Simulation summary

PET-OMat-S (machine-learned potential) run on tetragonal ordered Cd₀.₅Hg₀.₅S (P4̄m2, No. 115) finished: enthalpy of mixing ΔH_mix from the F4̄3m end members CdS and HgS = 2.805 meV atom⁻¹
LDA run on orthorhombic In₄BSb₅ (Imm2, No. 44), +1% biaxial strain parallel to (001), zero out-of-plane strain finished: density of states within about 0.2 eV of the Fermi energy = 0.050 states/eV per atom
PET-OMAD-S (machine-learned potential) run on hexagonal Zr₂AuC (P6₃/mmc, No. 194) finished: lowest zone-center optical phonon frequency (negative if imaginary) = 43.55 1/cm
HSE06 run on CdZn2S3 (R3m) finished: calculated E_g^dir = 2.745 eV